When Ag₄TiTeS₃ [No. 8] is calculated with DFT-HSE06, the highest zone-centre vibration of the computed cell is 401.1 cm⁻¹ and the energy of mixing from Ag4TiTe4 and Ag4TiS4 in the I-42m structure is 4.439 meV/atom. We ran DFT-PBEsol on Ba2Ca4SeS5 [C2/m] and found that its highest zone-centre vibration of the computed cell is 269.1 cm⁻¹ and its hole mass (harmonic mean over directions) is 0.465 m_e. We ran MACE-MPA-0 (machine-learned potential) on Y3BiO [Pm-3m] and found that its highest zone-centre vibration of the computed cell is 305.4 cm⁻¹. When Pt₂AgS₃ [No. 164] is calculated with DFT-HSE06, the highest zone-centre vibration of the computed cell is 367.9 cm⁻¹. We ran PET-MAD-S 1.6 (machine-learned potential) on CsKAu₂Se₂ [No. 38] and found that its highest zone-centre vibration of the computed cell is 227.8 cm⁻¹. When Cs₂PbClI₃Br₂ [No. 42] is calculated with PET-OMat-S (machine-learned potential), the highest zone-centre vibration of the computed cell is 215.2 cm⁻¹. When K₂LiScI₃Br₃ [No. 8] is calculated with PET-OMat-S (machine-learned potential), the highest zone-centre vibration of the computed cell is 239.6 cm⁻¹ and the energy of mixing from K2LiScBr6 and K2LiScI6 in the I4/m structure is 2.173 meV/atom. We ran DFT-HSE06 on Zn₃HgS₃Se [No. 38] and found that its highest zone-centre vibration of the computed cell is 320.3 cm⁻¹. We ran MACE-MPA-0 (machine-learned potential) on MnPt₄ [No. 87] and found that its highest zone-centre vibration of the computed cell is 188.9 cm⁻¹. We ran SevenNet-l3i5+D3(BJ) (machine-learned potential) on HfTeS₄ [No. 12] and found that its highest zone-centre vibration of the computed cell is 323.1 cm⁻¹. We ran DFT (LDA) on rock-salt GeTe and found that its highest zone-centre vibration of the computed cell is 91.04 cm⁻¹. We ran MACE-MPA-0 (machine-learned potential) on InGaO2 [R-3m] and found that its highest zone-centre vibration of the computed cell is 566.3 cm⁻¹.